Simulation summary

r2SCAN predicts that Ir2O9PdSr4 (P1) has an average QTAIM atomic volume of Sr of 16.3 Å3, an average QTAIM atomic volume of Pd of 17.0 Å3, an average QTAIM atomic volume of Ir of 11.5 Å3 and an average QTAIM atomic volume of O of 13.0 Å3. r2SCAN gives Ag2BaNi3 (P6/mmm) an average QTAIM atomic volume of Ba of 23.4 Å3, an average QTAIM atomic volume of Ni of 15.8 Å3 and an average QTAIM atomic volume of Ag of 18.1 Å3. r2SCAN predicts that Pd3PtW2 (Pmm2) has an average QTAIM atomic volume of W of 13.9 Å3, an average QTAIM atomic volume of Pd of 14.9 Å3 and an average QTAIM atomic volume of Pt of 16.9 Å3. r2SCAN gives Pd8Ga2Te (Immm) an average QTAIM atomic volume of Pd of 16.4 Å3, an average QTAIM atomic volume of Ga of 11.7 Å3 and an average QTAIM atomic volume of Te of 18.4 Å3. r2SCAN gives Co2Fe3 (R-3m) an average QTAIM atomic volume of Fe of 11.2 Å3 and an average QTAIM atomic volume of Co of 11.8 Å3. r²SCAN+rVV10 gives C8H14N4NiO8 (C2/c) an average QTAIM atomic volume of Ni of 9.0 Å3, an average QTAIM atomic volume of C of 7.4 Å3, an average QTAIM atomic volume of O of 15.3 Å3, an average QTAIM atomic volume of N of 12.8 Å3 and an average QTAIM atomic volume of H of 2.7 Å3. r2SCAN gives Co2NbTi (P4/mmm) an average QTAIM atomic volume of Ti of 9.9 Å3, an average QTAIM atomic volume of Nb of 14.8 Å3 and an average QTAIM atomic volume of Co of 15.6 Å3. r2SCAN predicts that CoMoP2 (P63/mmc) has an average QTAIM atomic volume of Mo of 13.7 Å3, an average QTAIM atomic volume of Co of 9.5 Å3 and an average QTAIM atomic volume of P of 14.5 Å3. r2SCAN gives Cr3NiPt12 (P4/mmm) an average QTAIM atomic volume of Cr of 9.4 Å3, an average QTAIM atomic volume of Ni of 10.0 Å3 and an average QTAIM atomic volume of Pt of 16.4 Å3. r2SCAN predicts that Hf2Be2Tl (Cmmm) has an average QTAIM atomic volume of Hf of 16.2 Å3, an average QTAIM atomic volume of Be of 7.4 Å3 and an average QTAIM atomic volume of Tl of 28.8 Å3. r2SCAN gives Hf2Zr3Zn3 (Immm) an average QTAIM atomic volume of Hf of 21.2 Å3, an average QTAIM atomic volume of Zr of 17.5 Å3 and an average QTAIM atomic volume of Zn of 20.3 Å3. r2SCAN predicts that rhombohedral lacunar spinel GaMo4Se8 has an average QTAIM atomic volume of Ga of 14.7 Å3, an average QTAIM atomic volume of Mo of 14.2 Å3 and an average QTAIM atomic volume of Se of 24.7 Å3.